{"compound": "near-interface V_O at the 4H-SiC(11-20)/SiO2 interface", "system": "1.7 Å into the amorphous SiO2 from interface 2, at a site bonded to 2 Si", "method": "DFT (r2SCAN)", "remark": "one site in one model; one charge is only metastable; the same calculation in HSE06 missed its lab check", "transition level above valence band of 4H-SiC (0/-1) [eV]": 2.94}